Relaxed structures from a DFT study of interstitial O at the Sb core of the 90° Shockley partial in GaSb (F-43m)

They can include metastable forms and reference structures, such as a clean host or a free molecule. Learned potentials proposed many of the starting structures, and made any amorphous part.

The defect in the dipole's cell (Ga288OSb288, charge -3, net moment 1 μB), relaxed in r2SCAN:
577
Lattice="21.2393 -21.3152 0.0118 23.7565 21.3152 -0.032 0 0 17.3492" pbc="T T T"
Sb 22.119 -18.215 0.021
Ga 24.592 -17.32 0.016
Sb 24.484 -14.664 0.01
Ga 19.493 -13.751 0.01
Ga 26.949 -13.733 0.003
Sb 11.913 -11.054 0.006
Sb 19.446 -11.088 0.008
Sb 26.904 -11.096 0
Ga 21.95 -10.212 0.006
Sb 21.972 -7.556 0.01
Ga 31.871 -6.768 0.002
Ga 24.476 -6.671 0.007
Ga 9.301 -6.628 0.01
Ga 16.988 -6.634 0.001
Sb 9.207 -3.962 0.017
Sb 17.101 -3.977 -0.003
Sb 24.583 -4.022 0.013
Sb 39.169 -4.025 -0.003
Ga 34.296 -3.155 0.018
Ga 4.149 -3.111 0.018
Ga 19.651 -3.103 0.008
Ga 27.049 -3.026 0.001
Sb 20.007 -0.458 0.01
Sb 41.349 -0.449 -0.016
Ga 22.533 0.437 0.009
Sb 22.878 3.089 -0.003
Sb 38.371 3.118 -0.017
Sb 15.519 3.233 0
Ga 25.422 3.977 -0.011
Ga 40.868 4.022 -0.02
Ga 17.996 4.062 -0.001
Sb 25.518 6.641 -0.011
Sb 18.066 6.696 -0.007
Sb 33.205 6.661 -0.015
Ga 28.048 7.509 -0.006
Ga 20.553 7.57 -0.01
Ga 35.709 7.583 -0.021
Sb 20.572 10.218 -0.011
Sb 28.074 10.181 -0.013
Ga 15.608 11.057 -0.01
Ga 23.063 11.105 -0.015
Ga 30.586 11.086 -0.015
Sb 15.577 13.69 -0.003
Sb 23.021 13.759 -0.016
Sb 30.554 13.757 -0.019
Ga 18.032 14.638 -0.014
Ga 25.515 14.648 -0.017
Sb 25.412 17.304 -0.018
Ga 20.386 18.201 -0.02
Sb 3.797 -0.453 0.113
Sb 34.103 -0.488 0.068
Ga 1.263 0.445 0.059
Ga 8.599 0.425 0.079
Ga 14.933 0.677 0.346
Ga 12.649 0.666 1.344
O 30.983 0.375 1.484
Sb 13.219 -3.863 2.003
Ga 26.342 0.366 2.017
Sb 11.877 3.158 2.025
Sb 30.627 -11.089 2.144
Ga 13.168 -6.552 2.093
Ga 15.846 -3.048 2.144
Sb 26.692 3.032 2.115
Ga 29.307 3.822 2.057
Ga 7.034 4.053 2.124
Ga 14.289 4.15 2.131
Sb 29.338 6.544 2.117
Ga 31.855 7.497 2.141
Ga 9.421 7.598 2.098
Sb 31.872 10.193 2.147
Ga 26.817 11.096 2.149
Ga 21.757 14.643 2.149
Sb 21.647 17.294 2.144
Ga 24.117 18.19 2.145
Sb 18.376 -18.199 2.192
Ga 20.865 -17.308 2.191
Sb 20.747 -14.652 2.182
Sb 28.194 -14.623 2.155
Ga 23.238 -13.77 2.177
Ga 15.725 -13.738 2.183
Sb 15.682 -11.065 2.17
Sb 23.19 -11.115 2.174
Ga 33.125 -10.256 2.16
Ga 10.628 -10.171 2.183
Ga 18.197 -10.185 2.182
Ga 25.678 -10.222 2.176
Sb 25.69 -7.576 2.178
Sb 33.104 -7.628 2.172
Sb 10.631 -7.471 2.175
Sb 18.217 -7.519 2.189
Ga 28.18 -6.696 2.172
Ga 35.58 -6.742 2.164
Ga 20.741 -6.65 2.183
Sb 28.216 -4.053 2.164
Sb 35.522 -4.108 2.156
Sb 5.455 -3.979 2.193
Sb 20.858 -3.991 2.194
Ga 30.751 -3.4 2.223
Ga 23.385 -3.095 2.177
Ga 37.942 -3.12 2.17
Ga 7.96 -3.028 2.231
Sb 23.748 -0.456 2.175
Sb 37.737 -0.45 2.185
Sb 16.399 -0.433 2.242
Ga 18.889 0.446 2.201
Ga 35.254 0.478 2.188
Ga 42.513 0.462 2.167
Sb 4.6 3.095 2.174
Sb 19.155 3.103 2.167
Sb 34.573 3.079 2.189
Ga 21.659 3.994 2.16
Ga 37.086 4 2.18
Sb 21.769 6.654 2.157
Sb 36.977 6.67 2.154
Sb 14.355 6.759 2.162
Ga 24.276 7.544 2.151
Ga 16.848 7.575 2.162
Sb 16.849 10.207 2.161
Sb 24.309 10.206 2.153
Ga 19.327 11.102 2.153
Sb 19.28 13.748 2.15
Sb 26.788 13.762 2.153
Ga 29.294 14.67 2.156
Sb 23.783 20.85 2.164
Ga 5.099 0.453 2.263
Sb 7.687 -0.363 2.422
Sb 31.326 -0.893 2.904
Sb 12.661 -0.382 3.872
Ga 12.07 -2.978 4.226
Sb 33.984 -0.699 4.18
Ga 10.676 4.109 4.225
Sb 10.661 6.737 4.249
Sb 24.481 -14.665 4.346
Ga 26.958 -13.773 4.34
Sb 11.88 -11.119 4.349
Sb 19.447 -11.105 4.346
Sb 26.904 -11.128 4.34
Ga 29.385 -10.25 4.325
Ga 14.389 -10.168 4.329
Ga 21.952 -10.219 4.346
Sb 21.981 -7.561 4.345
Sb 29.371 -7.62 4.341
Sb 14.401 -7.472 4.303
Ga 24.482 -6.659 4.346
Sb 24.599 -4.006 4.346
Sb 39.19 -4.041 4.326
Ga 4.109 -3.126 4.348
Sb 27.375 -0.462 4.329
Sb 41.362 -0.463 4.349
Ga 1.244 0.444 4.345
Ga 22.513 0.442 4.347
Sb 30.476 2.984 4.299
Sb 38.357 3.049 4.346
Sb 15.44 3.1 4.273
Sb 22.889 3.091 4.317
Sb 8.21 3.224 4.326
Ga 33.094 3.846 4.328
Ga 17.928 3.988 4.327
Ga 25.44 3.967 4.279
Ga 40.845 3.994 4.342
Sb 18.039 6.644 4.326
Sb 25.535 6.639 4.303
Sb 33.103 6.556 4.307
Ga 20.53 7.538 4.322
Ga 28.072 7.506 4.275
Ga 35.635 7.492 4.323
Ga 13.134 7.605 4.329
Sb 13.121 10.226 4.33
Sb 20.556 10.193 4.32
Sb 28.099 10.193 4.299
Ga 15.611 11.081 4.325
Ga 23.048 11.087 4.318
Ga 30.615 11.126 4.311
Sb 15.578 13.712 4.325
Sb 23.005 13.743 4.318
Sb 30.618 13.817 4.316
Ga 18.041 14.634 4.317
Ga 25.497 14.632 4.316
Sb 25.382 17.288 4.317
Ga 20.403 18.194 4.317
Sb 22.126 -18.214 4.357
Ga 24.6 -17.316 4.355
Sb 16.983 -14.658 4.353
Ga 19.486 -13.766 4.355
Ga 31.879 -6.868 4.382
Ga 16.946 -6.613 4.355
Ga 9.383 -6.509 4.353
Sb 31.902 -4.259 4.425
Sb 17.029 -3.94 4.367
Sb 9.407 -3.798 4.359
Ga 34.344 -3.321 4.367
Ga 19.601 -3.089 4.352
Ga 27.11 -3.112 4.363
Sb 3.759 -0.465 4.355
Sb 19.963 -0.442 4.423
Ga 15.146 0.427 4.391
Ga 38.826 0.389 4.438
Ga 29.866 0.398 4.633
Ga 8.797 0.658 4.696
Ga 11.076 0.653 5.7
Sb 11.828 3.141 6.371
Ga 29.195 3.959 6.442
Ga 9.429 7.57 6.439
Sb 18.38 -18.222 6.536
Ga 20.864 -17.317 6.531
Sb 20.749 -14.658 6.524
Sb 28.19 -14.623 6.522
Ga 15.646 -13.817 6.508
Ga 23.241 -13.769 6.52
Sb 15.644 -11.126 6.492
Sb 23.194 -11.111 6.516
Sb 30.631 -11.112 6.486
Ga 33.125 -10.274 6.523
Ga 10.618 -10.184 6.513
Ga 18.166 -10.231 6.508
Ga 25.683 -10.21 6.506
Sb 33.123 -7.66 6.547
Sb 18.206 -7.561 6.504
Sb 25.701 -7.559 6.514
Sb 10.626 -7.485 6.518
Ga 35.587 -6.756 6.513
Ga 20.729 -6.674 6.509
Ga 28.196 -6.676 6.513
Ga 13.158 -6.561 6.491
Sb 35.598 -4.138 6.529
Sb 5.425 -4.014 6.505
Sb 20.85 -4.014 6.506
Sb 28.284 -4.027 6.532
Sb 13.204 -3.868 6.482
Ga 7.917 -3.058 6.505
Ga 23.376 -3.114 6.508
Ga 38.013 -3.089 6.496
Sb 23.691 -0.463 6.516
Sb 37.411 -0.525 6.46
Ga 42.56 0.438 6.515
Ga 26.191 0.459 6.488
Sb 34.3 2.958 6.528
Sb 4.597 3.103 6.513
Sb 19.132 3.092 6.499
Sb 26.624 3.096 6.484
Ga 36.941 3.812 6.506
Ga 14.315 4.008 6.46
Ga 21.652 3.98 6.482
Ga 7.042 4.058 6.522
Sb 36.884 6.533 6.491
Sb 21.765 6.644 6.488
Sb 29.292 6.631 6.471
Sb 14.338 6.657 6.477
Ga 16.821 7.547 6.49
Ga 24.278 7.526 6.474
Ga 31.836 7.495 6.475
Sb 16.836 10.191 6.494
Sb 24.304 10.189 6.481
Sb 31.862 10.19 6.48
Ga 19.321 11.084 6.488
Ga 26.813 11.07 6.469
Sb 19.278 13.731 6.485
Sb 26.774 13.736 6.477
Ga 21.757 14.635 6.49
Ga 29.276 14.641 6.477
Sb 21.65 17.286 6.489
Ga 24.122 18.19 6.492
Sb 23.852 20.857 6.515
Ga 30.783 -3.166 6.563
Ga 15.795 -3.008 6.558
Sb 7.339 -0.441 6.613
Ga 4.858 0.44 6.563
Ga 18.658 0.452 6.582
Sb 31.077 -0.519 6.74
Sb 16.056 -0.348 6.74
Ga 33.655 0.331 6.653
Sb 11.073 -0.415 8.205
Sb 14.43 -7.534 8.635
Ga 11.702 -3.01 8.552
Sb 41.313 -0.48 8.646
Ga 38.75 0.299 8.576
Ga 10.69 4.085 8.558
Sb 10.653 6.71 8.606
Ga 13.14 7.548 8.647
Ga 28.034 7.525 8.648
Sb 22.133 -18.221 8.697
Ga 24.601 -17.319 8.692
Sb 16.952 -14.675 8.678
Sb 24.493 -14.662 8.685
Ga 19.461 -13.775 8.684
Ga 26.955 -13.727 8.678
Sb 11.871 -11.131 8.682
Sb 19.429 -11.11 8.682
Sb 26.915 -11.088 8.676
Ga 14.389 -10.217 8.661
Ga 21.937 -10.221 8.681
Ga 29.405 -10.221 8.653
Sb 21.962 -7.562 8.684
Sb 29.411 -7.583 8.672
Ga 16.965 -6.658 8.674
Ga 24.467 -6.668 8.682
Ga 31.903 -6.738 8.694
Ga 9.296 -6.629 8.684
Sb 31.958 -4.105 8.711
Sb 39.188 -4.076 8.66
Sb 9.205 -3.963 8.691
Sb 17.085 -3.995 8.67
Sb 24.57 -4.011 8.688
Ga 34.429 -3.235 8.716
Ga 4.145 -3.118 8.693
Ga 19.634 -3.114 8.679
Ga 27.076 -3.111 8.687
Sb 19.983 -0.464 8.68
Sb 27.306 -0.455 8.689
Ga 1.273 0.438 8.743
Ga 22.495 0.452 8.673
Ga 29.789 0.466 8.748
Sb 38.312 2.973 8.655
Sb 8.274 3.101 8.659
Sb 22.855 3.098 8.667
Sb 30.385 3.072 8.653
Sb 15.528 3.232 8.672
Ga 33.005 3.888 8.681
Ga 25.39 3.991 8.661
Ga 40.795 3.973 8.654
Ga 18.007 4.064 8.67
Sb 33.07 6.583 8.664
Sb 18.07 6.7 8.664
Sb 25.507 6.651 8.659
Ga 35.612 7.475 8.654
Ga 20.561 7.567 8.662
Sb 13.134 10.17 8.657
Sb 20.572 10.216 8.661
Sb 28.064 10.192 8.652
Ga 15.609 11.067 8.668
Ga 23.067 11.093 8.656
Ga 30.583 11.076 8.654
Sb 15.572 13.699 8.679
Sb 23.019 13.748 8.658
Sb 30.551 13.75 8.653
Ga 18.041 14.607 8.657
Ga 25.514 14.635 8.653
Sb 25.408 17.293 8.656
Ga 20.389 18.182 8.655
Sb 34.86 -0.65 8.844
Sb 3.803 -0.46 8.793
Ga 8.601 0.422 8.755
Ga 14.943 0.676 9.018
Ga 12.657 0.665 10.016
Sb 13.218 -3.866 10.675
Sb 37.502 -0.551 10.741
Sb 11.884 3.156 10.698
Sb 18.376 -18.218 10.838
Sb 20.746 -14.658 10.846
Sb 28.196 -14.628 10.828
Ga 15.643 -13.822 10.846
Ga 23.237 -13.769 10.846
Sb 15.641 -11.128 10.839
Sb 23.192 -11.113 10.844
Sb 30.629 -11.101 10.817
Ga 33.132 -10.287 10.829
Ga 25.68 -10.212 10.846
Sb 33.121 -7.667 10.836
Sb 25.697 -7.563 10.847
Sb 10.628 -7.476 10.845
Ga 28.191 -6.682 10.835
Ga 13.164 -6.557 10.764
Sb 28.273 -4.032 10.842
Ga 38.003 -3.134 10.831
Ga 15.845 -3.05 10.818
Sb 30.984 -0.5 10.82
Ga 42.491 0.437 10.814
Sb 34.27 2.937 10.846
Sb 4.605 3.091 10.848
Sb 19.158 3.103 10.845
Sb 26.606 3.099 10.845
Ga 36.921 3.795 10.808
Ga 7.037 4.049 10.797
Ga 29.171 3.985 10.83
Ga 14.298 4.144 10.807
Sb 36.88 6.523 10.815
Sb 21.771 6.656 10.838
Sb 29.283 6.652 10.834
Sb 14.362 6.751 10.841
Ga 24.28 7.54 10.842
Ga 31.832 7.504 10.844
Ga 9.422 7.589 10.77
Ga 16.852 7.577 10.837
Sb 16.851 10.211 10.84
Sb 24.308 10.203 10.834
Sb 31.862 10.197 10.83
Ga 19.332 11.098 10.836
Ga 26.815 11.094 10.828
Sb 19.279 13.741 10.835
Sb 26.786 13.76 10.829
Ga 21.757 14.635 10.826
Ga 29.294 14.665 10.83
Sb 21.645 17.284 10.823
Ga 24.114 18.182 10.822
Sb 23.771 20.841 10.835
Ga 20.862 -17.314 10.851
Ga 10.619 -10.177 10.85
Ga 18.162 -10.223 10.853
Sb 18.194 -7.548 10.861
Ga 35.585 -6.764 10.879
Ga 20.72 -6.668 10.855
Sb 35.573 -4.142 10.904
Sb 5.454 -3.983 10.868
Sb 20.835 -4.004 10.866
Ga 30.764 -3.157 10.852
Ga 23.359 -3.104 10.859
Ga 7.959 -3.029 10.905
Sb 16.403 -0.434 10.92
Sb 23.629 -0.448 10.879
Ga 33.526 0.32 10.909
Ga 5.102 0.449 10.94
Ga 18.895 0.446 10.887
Ga 26.15 0.46 10.873
Ga 21.663 3.996 10.853
Sb 7.689 -0.364 11.098
Sb 12.664 -0.381 12.545
Ga 12.072 -2.976 12.898
Ga 29.824 0.447 12.94
Ga 38.761 0.403 12.897
Ga 10.678 4.106 12.899
Sb 10.662 6.734 12.924
Sb 22.125 -18.216 13.02
Ga 24.599 -17.317 13.023
Sb 16.979 -14.661 13.007
Sb 24.48 -14.667 13.015
Ga 19.483 -13.769 13.013
Ga 26.957 -13.776 13.009
Sb 11.881 -11.116 13.012
Sb 19.445 -11.107 13.013
Sb 26.901 -11.132 13.008
Ga 29.382 -10.257 12.99
Ga 14.39 -10.167 12.995
Ga 21.949 -10.221 13.013
Sb 21.977 -7.562 13.014
Sb 29.366 -7.629 13.002
Sb 14.402 -7.471 12.972
Ga 31.865 -6.85 12.99
Ga 24.477 -6.659 13.013
Ga 16.945 -6.613 13.028
Ga 9.384 -6.506 13.023
Sb 31.867 -4.241 12.988
Sb 24.587 -4.005 13.015
Sb 39.188 -4.04 13.018
Sb 17.028 -3.94 13.041
Sb 9.409 -3.796 13.031
Ga 4.11 -3.126 13.023
Ga 19.599 -3.09 13.034
Ga 27.094 -3.108 13.006
Sb 3.755 -0.466 13.029
Sb 27.334 -0.452 13.042
Sb 41.316 -0.465 12.989
Ga 1.237 0.442 13.011
Sb 15.442 3.098 12.953
Sb 22.878 3.095 13.028
Sb 30.446 3.053 12.98
Sb 38.351 3.06 12.966
Sb 8.212 3.223 13.001
Ga 33.083 3.874 13.023
Ga 17.93 3.985 13.007
Ga 25.422 3.979 13.047
Ga 40.847 3.991 12.967
Sb 18.041 6.641 13.002
Sb 33.1 6.576 13.019
Sb 25.527 6.65 13.015
Ga 20.532 7.538 13.008
Ga 35.636 7.496 12.982
Ga 13.136 7.599 13.005
Ga 28.051 7.55 13.013
Sb 13.124 10.218 13.007
Sb 20.557 10.193 13.004
Sb 28.092 10.224 13
Ga 15.615 11.07 13.015
Ga 23.049 11.088 13.001
Ga 30.615 11.135 12.997
Sb 15.582 13.7 13.03
Sb 23.005 13.744 12.998
Sb 30.619 13.824 12.994
Ga 18.041 14.632 13.008
Ga 25.498 14.63 12.995
Sb 25.383 17.287 12.994
Ga 20.401 18.196 12.994
Ga 34.295 -3.296 13.06
Sb 19.951 -0.441 13.123
Ga 15.148 0.427 13.069
Ga 22.495 0.447 13.096
Sb 33.79 -0.703 13.381
Ga 8.798 0.657 13.371
Ga 11.077 0.652 14.375
Sb 31.221 -0.702 14.833
Sb 11.826 3.141 15.048
Ga 30.7 -3.289 15.135
Sb 37.688 -0.464 15.142
Sb 34.584 3.076 15.149
Ga 14.311 4.01 15.138
Ga 37.09 4.003 15.137
Ga 9.428 7.574 15.111
Sb 18.377 -18.205 15.183
Ga 20.866 -17.315 15.19
Sb 20.747 -14.656 15.188
Sb 28.188 -14.62 15.194
Ga 23.238 -13.773 15.187
Ga 15.722 -13.74 15.172
Sb 15.681 -11.068 15.16
Sb 23.187 -11.117 15.185
Sb 30.628 -11.107 15.157
Ga 33.118 -10.25 15.182
Ga 10.629 -10.169 15.18
Ga 18.198 -10.196 15.179
Ga 25.675 -10.224 15.174
Sb 25.685 -7.577 15.181
Sb 33.1 -7.629 15.185
Sb 10.631 -7.473 15.188
Sb 18.225 -7.535 15.177
Ga 20.746 -6.659 15.183
Ga 28.175 -6.7 15.168
Ga 35.576 -6.747 15.206
Ga 13.165 -6.553 15.162
Sb 28.202 -4.061 15.195
Sb 35.517 -4.114 15.23
Sb 5.427 -4.009 15.18
Sb 20.863 -4.003 15.181
Sb 13.207 -3.862 15.155
Ga 7.92 -3.056 15.179
Ga 23.389 -3.103 15.194
Ga 37.935 -3.129 15.175
Ga 15.798 -3.006 15.235
Sb 23.761 -0.463 15.218
Ga 4.857 0.443 15.234
Ga 42.535 0.456 15.158
Sb 26.678 3.05 15.201
Sb 4.593 3.106 15.186
Sb 19.125 3.091 15.184
Ga 21.642 3.981 15.185
Ga 29.248 3.954 15.158
Ga 7.039 4.06 15.195
Sb 21.761 6.644 15.176
Sb 29.314 6.632 15.176
Sb 14.335 6.659 15.157
Sb 36.974 6.672 15.151
Ga 16.822 7.536 15.168
Ga 24.269 7.537 15.174
Ga 31.857 7.517 15.181
Sb 16.842 10.178 15.174
Sb 24.303 10.198 15.168
Sb 31.872 10.207 15.166
Ga 19.32 11.09 15.172
Ga 26.81 11.083 15.169
Sb 19.28 13.741 15.173
Sb 26.775 13.746 15.163
Ga 21.758 14.644 15.168
Ga 29.277 14.647 15.155
Sb 21.65 17.299 15.167
Ga 24.124 18.197 15.167
Sb 23.834 20.863 15.177
Sb 7.338 -0.439 15.287
Ga 26.313 0.376 15.338
Ga 18.651 0.452 15.277
Ga 35.214 0.46 15.257
Sb 16.051 -0.346 15.422
Sb 11.07 -0.414 16.88
Ga 31.646 0.589 17.148
Ga 11.704 -3.009 17.227
Sb 30.75 3.118 17.216
Ga 10.687 4.09 17.233
Ga 14.432 -10.167 17.336
Ga 29.392 -10.229 17.326
Sb 29.379 -7.595 17.342
Sb 14.452 -7.496 17.31
Sb 31.881 -4.139 17.333
Sb 27.782 -0.509 17.329
Ga 38.839 0.471 17.323
Sb 8.27 3.105 17.334
Ga 33.29 3.99 17.329
Sb 10.649 6.717 17.281
Ga 13.132 7.569 17.32
Sb 13.12 10.197 17.329
Sb 16.991 -14.629 17.353
